First-principles data

Calculations on a bilayer with WSSe on top of ZrSSe with r2SCAN+rVV10 with HSE06 band edges (remark: this method failed a lab check: barrier for holes) yield a valence band step from the top layer to the bottom layer of -1.05 eV.
With r2SCAN+rVV10 with HSE06 band edges, we obtain for a bilayer with PtSeS on top of Mo<sub>x</sub>W<sub>1−x</sub>Te<sub>2</sub> (x = 0.5) (remark: this method failed a lab check: barrier for holes) a valence band step from the top layer to the bottom layer of 1.65 eV.
With r2SCAN+rVV10 with HSE06 band edges, we obtain for a bilayer with SnSe<sub>2</sub> on top of MoSi<sub>2</sub>N<sub>4</sub> (remark: this method failed a lab check: barrier for holes) a valence band step from the top layer to the bottom layer of 0.506 eV.
Calculations on a bilayer with HfSSe on top of PtSeTe with r2SCAN+rVV10 with HSE06 band edges (remark: unreliable, as it has next to no gap; this method failed a lab check: barrier for holes) yield a valence band step from the top layer to the bottom layer of 1.24 eV.
Calculations on a bilayer with SiH on top of InSe with r2SCAN+rVV10 with HSE06 band edges (remark: this method failed a lab check: barrier for holes) yield a valence band step from the top layer to the bottom layer of -0.926 eV.
Calculations on a bilayer with WSe<sub>2</sub> on top of Mo<sub>x</sub>W<sub>1−x</sub>Te<sub>2</sub> (x = 0.25) with r2SCAN+rVV10 with HSE06 band edges (remark: this method failed a lab check: barrier for holes) yield a valence band step from the top layer to the bottom layer of 0.371 eV.
Calculations on a bilayer with WTeSe on top of MoSe<sub>2</sub> with r2SCAN+rVV10 with HSE06 band edges (remark: this method failed a lab check: barrier for holes) yield a valence band step from the top layer to the bottom layer of -0.204 eV.
With r2SCAN+rVV10 with HSE06 band edges, we obtain for a bilayer with PtSeS on top of PdSe<sub>2</sub> (remark: this method failed a lab check: barrier for holes) a valence band step from the top layer to the bottom layer of 0.585 eV.